Computed values

r²SCAN predicts that MoZn2 (Cmcm) has a calculated band gap of 0.00 eV. r²SCAN predicts that NbMoGe4 (P4/mmm) has a phonon-limited resistivity at 300 K of 22.9 μΩ cm. r²SCAN predicts that Rb2Ni3S4 (Fmmm) (temperature: 600, doping: 21) has a complexity factor with 10²¹ electrons per cm³ at 600 K of 2.4, a ratio of the best axis's peak power factor with electrons at 600 K to the worst axis's at that doping of 1.6, a complexity factor with 10²¹ holes per cm³ at 600 K of 0.4 and a ratio of the best axis's peak power factor with holes at 600 K to the worst axis's at that doping of 37.3. In the lab, TlFeS2 (raguinite) shows a density of 6.4 g/cm³ (measured specific gravity). r2SCAN+rVV10 gives TlFeS2 (I-4m2) a density of 6.07 g/cm³, an energy above competing phases of 38 meV/atom and a cohesive energy of 3.88 eV/atom.